Simulation summary

r²SCAN+rVV10 predicts that Fm-3m YB12(110) on R-3m NaInS2(10-14) (remark: this method failed a lab check: work of separation) has a work of separation of 1.20 J/m².